Within DFT (PBEsol), LuCrO<sub>3</sub> (space group Pnma, orthorhombic) (at 9 GPa) (remark: not the ground state) is found to have a lowest ω<sub>opt</sub>(Γ) (< 0 if imaginary) of 80.70 cm-1.